Calculated properties

1. cubic Y₂O₃ in Ia3̄, iron on the yttrium site, charge 0, spin 5/2, on the Y site with 6 O at a mean 2.28 Å, about S6 symmetry, nucleus: Fe with 6 O at 2.12 to 2.13 Å, part of the defect and with the most spin: DD-PBE0 on HSE06 geometries Voronoi atomic spin population ρ 4.343 electrons
2. clean (0001)-oriented α-Al₂O₃ surface, surface Al atom (bonded to 3 O, and to Cl of the adsorbate; 0.5 Å above the adsorbate-free surface's top heavy atom) beside the adsorbed product of the step BCl3 → BCl2* + Cl*, adsorption density 0.73 nm⁻²: HSE06 ΔSCF on r²SCAN+rVV10 geometries (remark: its lab check passed, but had no case like this; its calibration, in a metal, may not carry over; the product may have lower forms) Al 2p3/2 core-level binding energy (CLBE, from the surface's pre-adsorption vacuum level, aligned to one measured peak) 78.01 eV
3. VN in P6̄m2, Nb solute, rich limits from the elemental reference phases or the onset of spontaneous vacancy formation, neglecting secondary compound phases: RPBE on r²SCAN geometries (remark: not checked against measurements) activation energy for interstitial diffusion at equilibrium under V-rich conditions, referenced to the most stable site 11.62 eV, activation energy for interstitial diffusion at equilibrium under N-rich conditions, referenced to the most stable site 13.57 eV
4. indium zinc oxide (amorphous, 1 In per 2 Zn), Zn atom (bonded to 4 O at 1.98 to 2.04 Å) (the lower in coupling of 2 such), no defects, quench #7: HSE06 on r²SCAN geometries (remark: such values missed their lab check; a learned potential made the glass) ⁶⁷Zn quadrupole coupling C_Q (eQV_zz/h) -14.8 MHz
5. Cu(P(CH3)3) adsorbed on Al/Cu-terminated η2-CuAl(001) (axes b < c < a): rev-vdW-DF2 (remark: this method missed its lab check) formation energy taking Cu(s), CH₄(g), PH₃(g) and H₂(g) as the reference states 0.20 eV
6. amorphous In-Ga-Zn oxide (In:Ga:Zn = 10:1:1), In atom (bonded to 5 O; 3.75 Å from the defect) at an O vacancy (charge 0; the missing O was bonded to 3 In; nearest metals In at 2.1 Å, In at 2.2 Å, In at 2.8 Å, In at 3.6 Å and In at 3.6 Å): DFT-r2SCAN (remark: not checked against measurements; a learned potential made the glass; it may ionize in a larger cell; includes a lasting rearrangement of the glass; with the core hole its sign may differ) initial-state ΔBE(In 1s) vs. the In mean in the defect-free film 0.33 eV, In 1s BE shift (initial state only, same atom, defective minus pristine) -0.11 eV
7. surface dissociation step Hf(NH)F₃* + * → HfNF₃* + H* on Hf/N-terminated HfN(100): rev-vdW-DF2 (remark: the barrier may be too low, as DFT didn't follow the whole path) length of the breaking N-H bond in the transition state 1.40 Å, magnitude of the imaginary frequency at the transition state in the rigid-slab approximation 1334 cm⁻¹, Q_ads^TS (Bader, net) -1.56 e, zero-point energy correction to the forward activation energy -0.12 eV
8. hydroxylated m-HfO₂(1̄11) with 2.3 terminal and 2.3 bridging OH groups per nm², band of the antisymmetric Si-Cl stretch of Cl bonded to Si (2 modes per cell) at the reacting site after the step O-H* + Si2Cl6 → O-Si(SiCl3)Cl2* + HCl (SiCl3 = trichlorosilyl), computational cell 1.3 nm² in area: r²SCAN+rVV10 (remark: such values missed their lab check in r2SCAN+rVV10; the product may have lower forms) intensity-weighted average harmonic wavenumber 570 cm⁻¹, harmonic frequency ω of the deuterated analog (D for H) 572 cm⁻¹
9. an O vacancy holding one H in amorphous In2O3, mean over sites: HSE06 (relaxed in HSE06) + transition-state theory with r²SCAN prefactors (remark: a learned potential made the glass; not checked against measurements; in r2SCAN it would probably ionise first at some sites) log10(rate/s⁻¹) at T = 400 °C, metal-bound H hopping to another metal by the lowest-barrier path, charge +1 0.3
10. amorphous SiO₂ surface with an OH density of 4.1 nm⁻², reaction O-H* + O-SiHMe2* → (O)2SiMe2* + H2 (later ligand exchange; following O-H* + SiH2Me2 → O-SiHMe2* + H2; the grafted Si is bonded to one O of the surface), slab model with a 1.45 nm² lateral cell: r²SCAN+rVV10 (remark: not checked against measurements; one patch of a glass that a learned potential made) energy of reaction to the separated products -0.62 eV, reaction energy to the adsorbed products, before desorption -0.68 eV, desorption energy of the volatile product 0.05 eV
11. pristine Ru(0001), ordered monolayer of the alcohol C10H5F17O (R-OH → RO* + ½ H2, R = 1H,1H,2H,2H-perfluorodecyl), 3.17 molecules/nm², 2 per cell: optB88-vdW on rev-vdW-DF2 geometries (remark: not checked against measurements) energy change per molecule on reaction of the gas with the uncoated surface (negative if energy is released) -1.88 eV
12. amorphous InGaZnO_x (In/Ga/Zn molar ratio 2/3/1), Ga atom (neighbours O at 1.84, 1.85, 2.06 and 2.09 Å; H at 1.60 Å; nearest metal Zn at 2.98 Å; 1.6 Å from the defect) at an O vacancy holding one H (charge -1; as H on metal; the missing O was bonded to 3 In and 1 Ga; nearest metals Ga at 2.0 Å, In at 2.3 Å, In at 2.3 Å, In at 2.4 Å and Ga at 2.8 Å): DFT-r2SCAN (remark: such values missed their lab check; a learned potential made the glass; it may ionize in a larger cell; metals trap two of the electrons, and in HSE06 such forms are almost never as stable as charge +1; includes a lasting rearrangement of the glass; the sign means little, as η is near 1) ⁷¹Ga C_Q -24.8 MHz, EFG asymmetry parameter η 0.88
13. dissociative step Si₂Cl₆* → 2 SiCl₃* on the Si-terminated NbSi₂(101̄2) slab precovered to 5.2 Br nm⁻², slab area 1.53 × 10⁻¹⁴ cm² per cell: harmonic transition-state theory on rev-vdW-DF2 (remark: this method missed its lab check on clean surfaces' barriers; the barrier may be too low, as DFT didn't follow the whole path; may be too fast, as any rise to the separated fragments isn't counted) log10 of the reactive sticking probability at 300 °C, assuming no blocking by the layer -13.2
14. ZrN in Fm-3m, O trapped at a vacancy of Zr, O next to 3 Zr and 4 N, including the vacancy's formation, O taken from O2 gas, removed Zr referred to the pure element: DFT-r2SCAN (remark: not checked against measurements; a site further from the vacancy may bind it more) solution energy without ZPE correction 1.60 eV, solution energy E_sol including zero-point energy 1.65 eV
15. phosphosilicate glass (PSG) with P:Si = 1:8 (Si₃₂P₄O₇₄ model), reaction P-O + H2S → P-SH + H-O of one molecule with one P-O bond, at one 1.56 Å bond picked as typical, with the attacked P bonded to 4 O, and the leaving O to 1 P and 1 Si at an angle of 153° to the bond, before the molecule comes: r²SCAN+rVV10 (remark: the glass is a bond-switching model) attacked-P Bader charge 3.76 e, Bader effective charge of the departing O atom -1.61 e
16. H-terminated Si(110) (one H per surface Si) after addition of 3.2 HF per nm², recoil ejection of SiH2F from the surface, center-of-mass impulse on SiH₂F along the outward normal, with its Si atom 0.95 Å below the highest atom and 1 Si-Si bond to the substrate, cell area 1.25 nm², T = 0 K: r²SCAN molecular dynamics (remark: not checked against measurements) est. post-escape outward K.E. of SiH₂F (recoil energy 5.3 eV) 0.34 eV, est. post-escape outward K.E. of SiH₂F (recoil energy 5.685 eV) 0.83 eV
17. m-ZrO₂, pair made of fluorine on the oxygen site and a fluorine interstitial defect, charge +1, spin 1/2, on the O site with 3 Zr at a mean 2.09 Å, about C1 symmetry, nucleus: Zr with 7 O at 2.06 to 2.27 Å, 2.16 Å from the atom with the most spin: PBEsol on HSE06 geometries (remark: the isotropic part lacks core polarization) b(⁹¹Zr) (axial hf coupling, A∥ = a + 2b) -0.42 MHz
18. Y/P co-substituted rutile TiO₂ (1 Y and 1 P per 16 f.u., each replacing one Ti), space group P1, fully optimized lattice, most stable atomic arrangement found: r²SCAN+rVV10 (remark: not checked against measurements; the rutile cell can't hold a distortion that may lower it) effective number of neighbours coordinating yttrium 5.9, maximum displacement d_max of Y from its ideal site 0.37 Å, mean distance between phosphorus and its coordinating neighbours 1.544 Å, shortest bond distance involving phosphorus 1.529 Å, effective number of neighbours coordinating phosphorus 4, maximum displacement d_max of P from its ideal site 0.66 Å
19. one sulfur atom on free-standing monolayer hexagonal BN with a Stone–Wales defect, the two faces of the relaxed defect are inequivalent, one labelled upper: r²SCAN+rVV10 (remark: r2SCAN+rVV10 missed the one such barrier measured; bonds of the sheet break open; new bonds form within the sheet; leaves out a step that changes one of the sheet's bonds; the atom heals the defect) energy of the penetration transition state with respect to the isolated atom -2.14 eV, energy at the highest point of the path through the sheet, relative to an adatom on the pristine sheet -1.39 eV
20. gaseous WH2Cl4: ωB97X-D3(BJ) molecular dipole moment 0.08 D
21. splitting of surface-bound SiH₃Cl into surface-bound SiH₃ and Cl on the Co/Si-terminated (100) face of CoSi already carrying 13.7 adsorbed silicon atoms per square nanometer, slab area 1.17 × 10⁻¹⁴ cm² per cell: rev-vdW-DF2 (remark: not checked against measurements) surface reaction energy ΔE, each adsorbate in its own cell -1.11 eV
22. SiH₃CH₃ on Si-terminated NiSi₂(111) with 15.6 Ni atoms per nm² preadsorbed, slab area 1.15 × 10⁻¹⁴ cm² per cell: rev-vdW-DF2 net Bader charge of the adsorbate -0.01 e, ΔΦ_ads -0.32 eV, highest harmonic wavenumber of the adsorbate 3029 cm⁻¹
23. aqueous reaction Si(NHSiH₃)F₂-NHSiH₃ + F⁻ + NH₄⁺ (Si–N cleavage, silicon nitride cluster model), 3 extra explicit H2O, [preassociated etchant] = 1 M, associative mechanism: B3LYP-D4/C-PCM (remark: this method missed its lab check; a lower path may exist; ωB97M-V's Si-N barriers are far below those from measured etch rates) ΔG(lower → upper point) at T = 25 °C using the barrier-determining pair from ωB97M-V 61.1 kJ mol⁻¹
24. AlH3(N(CH3)3) adsorbed on Mo(110) precovered with 2.3 (Cp) per nm², 1.75 nm² cell: RPBE//rev-vdW-DF2 (remark: the same calculation in rev-vdW-DF2 missed its lab check on clean surfaces; it may split as it lands; an adsorbed state may be short-lived; the clean surface's cell may differ in width) change in adsorption energy relative to the clean surface (positive = weaker binding) 0.82 eV